When Ba3InS4Cl (I4/mcm, No. 140) is calculated with DFT-LDA, the calculated minimum vertical gap between the valence and conduction bands is 2.81 eV.